Simulation summary

When a neutral B vacancy (site 4 of 4) in WMoB4 (space group P-3m1) (48-atom cell) is calculated with DFT (PBEsol), the density of states within about 0.4 eV of the Fermi level is 0.287 states/eV per atom.

We ran vdW-DF-cx on NbWSe4 (space group P-6m2) and found that its density of states within about 0.4 eV of the Fermi level is 0.405 states/eV per atom.

When boron substituting for germanium in cubic Si4GeC3 (space group No. 215) (1 out of 4) is calculated with RPBE, the density of states within about 0.4 eV of the Fermi level is 0.178 states/eV per atom.

We ran DFT (PBE) on D022 niobium trialuminide (space group No. 139) and found that its density of states within about 0.4 eV of the Fermi level is 0.160 states/eV per atom.

We ran DFT (PBE) on chlorine substituting for carbon in triclinic Hf2CN (space group No. 2) (1 out of 8) and found that its density of states within about 0.4 eV of the Fermi level is 0.255 states/eV per atom.

When a neutral hafnium-on-tantalum antisite defect in cubic HfTa3C4 (space group No. 221) (32-atom host supercell) is calculated with LAK (remark: doubtful), the density of states within about 0.4 eV of the Fermi level is 0.286 states/eV per atom.

We ran DFT (PBEsol) on Al substituting for Si (site 5 of 7) in Co3Pt5GeSi7 (space group Pm) (14.3% Al) and found that its density of states within about 0.4 eV of the Fermi level is 0.265 states/eV per atom.

When orthorhombic Cd3Ag3In2 (space group No. 69) is calculated with DFT (PBEsol), the density of states within about 0.4 eV of the Fermi level is 0.318 states/eV per atom and the energy of mixing from Ag3In and Cd3In in the Pm-3m structure is 12.37 meV/atom.